compound & system & functional & remark & result \\
\hline
monoclinic HfO2(001) (aminated, bridging NH2: 3.8 nm⁻², bridging OH: 3.8 nm⁻²) & reaction Ru(EtCp)2 → Ru(EtCp)* + EtCp* (Ru(EtCp)2 = bis(ethylcyclopentadienyl)ruthenium), A = 1.06 nm², P = 10 Pa & transition-state theory on ωB97M-V//r2SCAN+rVV10 & r2SCAN+rVV10 missed its lab check on sticking probabilities; a lower path may exist; crowded by its periodic images; the slab has a lower form; with estimated vibrations & decadic logarithm of the rate coefficient in s⁻¹ for reaction out of the adsorbed state at 250 °C -19.4 \\
clean (0001) facet of Ru & reaction Hf(MeCp)2Me2 → HfC7H10* + C6H7* + CH3* (in which further bonds part too; Hf(MeCp)2Me2 = dimethylbis(methylcyclopentadienyl)hafnium), A = 1.57 nm², P = 10 Pa & transition-state theory on optB88-vdW//r2SCAN+rVV10 & r2SCAN+rVV10 missed its lab check on sticking probabilities; a higher saddle may lie on the way; a lower path may exist; other bonds change too; the adsorbed molecule has a nearly broken bond; the saddle may be that of another motion & Arrhenius activation energy for reaction from the adsorbed state (250 °C) 0.08 eV; decadic logarithm of the rate coefficient in s⁻¹ for reaction out of the adsorbed state at 250 °C 12.3 \\
methylated a-SiO2 slab modeling SiOCH, bearing 2.8 Si-CH3 groups and 1.4 OH groups per nm² & bis(1-dimethylamino-2-propoxo)copper adsorbed, 1.45 nm² supercell & rev-vdW-DF2//r2SCAN+rVV10 & not checked against measurements; one patch of a glass that a learned potential made; the slab may have a lower form & molecular adsorption energy, E(surface + molecule) − E(surface) − E(molecule) -1.29 eV \\
TiN (100), bare & reaction C5H9O2* → C4H9* + CO2 at a full inhibitor layer of pivalic acid (bound by tBuCOOH → C5H9O2* + ½ H2; 3.9 per nm²), 1.78 nm² supercell & transition-state theory on rev-vdW-DF2//r2SCAN+rVV10 & r2SCAN+rVV10 missed its lab check on layers' densities and losses; faster ways of decomposing weren't searched; from a constrained structure, not a true saddle; its electronic state is in doubt; the loss may only thin the layer; the path was followed in a higher electronic state; the saddle may be that of another motion; with estimated vibrations & log10 of the site-normalized net reaction rate in s⁻¹ at 150 °C, with competing channels neglected -23.9; log10 of the site-normalized net reaction rate in s⁻¹ at 250 °C, with competing channels neglected -16.8; log10 of the site-normalized net reaction rate in s⁻¹ at 350 °C, with competing channels neglected -12.0; log10 of the site-normalized net reaction rate in s⁻¹ at 450 °C, with competing channels neglected -8.5 \\
NiSi(010) without adsorbates, in the Pnma convention that takes b as the shortest axis & reaction MoCl5 → MoCl4* + Cl* at a full inhibitor layer of (dimethylamino)trimethylsilane (bound by SiMe3(NMe2) → SiC5H14N* + ½ H2; 0.9 per nm²), A = 1.13 nm², P = 10 Pa & transition-state theory on r2SCAN+rVV10 & not checked against measurements; an unconfirmed saddle; the slab has a lower form; with estimated vibrations & Arrhenius activation energy for reaction from the adsorbed state (400 °C) 0.56 eV; log10 of the attempt frequency for reaction from the adsorbed state in s⁻¹ at 400 °C 13.2; decadic logarithm of the rate coefficient in s⁻¹ for reaction out of the adsorbed state at 400 °C 9.0; log10 of the forward turnover frequency in s⁻¹ at 400 °C, neglecting the reverse reaction 4.1 \\
bare Mo(110) & MoF6 adsorbed on a full inhibitor layer of trimethoxy(propyl)silane (bound by Si(nPr)(OMe)3 → SiC5H13O2* + CH2O* + ½ H2; 2.0 per nm²), 1.54 nm² cell & transition-state theory on rev-vdW-DF2//r2SCAN+rVV10 & not checked against measurements; it binds more strongly between the inhibitors; the adsorbed precursor is ionized, so this holds only at about one per cell; with estimated vibrations & Arrhenius Ea for molecular desorption at 400 °C 1.58 eV; log10 of the rate coefficient for molecular desorption in s⁻¹ at 250 °C 0.1; log10 of the rate coefficient for molecular desorption in s⁻¹ at 400 °C 3.5; log10 of the rate coefficient for molecular desorption in s⁻¹ at 550 °C 5.6 \\
clean (110) facet of W & reaction MoOF4 → MoF4* + O* at a full inhibitor layer of butanethiol (bound by BuSH → C4H9S* + ½ H2; 6.1 per nm²), A = 1.48 nm², P = 10 Pa & transition-state theory on rev-vdW-DF2//r2SCAN+rVV10 & not checked against measurements; from a constrained structure, not a true saddle; the adsorbed precursor is ionized, so this holds only at about one per cell; the inhibitors move aside, over an unknown barrier; the top may be a constrained point on the way into the layer; with estimated vibrations & log10 of the site-normalized net reaction rate in s⁻¹ at 250 °C, with competing channels neglected -11.1; log10 of the site-normalized net reaction rate in s⁻¹ at 400 °C, with competing channels neglected -8.6; log10 of the site-normalized net reaction rate in s⁻¹ at 550 °C, with competing channels neglected -7.0 \\
amorphous Al2O3 with no terminating surface groups & reaction [C6H6N]* + Ru(tmm)(CO)3 → [C6H6N]Ru(tmm)(CO)2* + CO (Ru(tmm)(CO)3 = tricarbonyl(trimethylenemethane)ruthenium) at a full inhibitor layer of aniline (bound by aniline → C6H6N* + H*; 2.7 per nm²), less one molecule per cell,, A = 1.11 nm², P = 10 Pa & transition-state theory on ωB97M-V//r2SCAN+rVV10 & not checked against measurements; from a constrained structure, not a true saddle; one patch of a glass that a learned potential made; with estimated vibrations & log10 of the site-normalized net reaction rate in s⁻¹ at 150 °C, with competing channels neglected -19.3; log10 of the site-normalized net reaction rate in s⁻¹ at 250 °C, with competing channels neglected -15.5; log10 of the site-normalized net reaction rate in s⁻¹ at 350 °C, with competing channels neglected -12.9 \\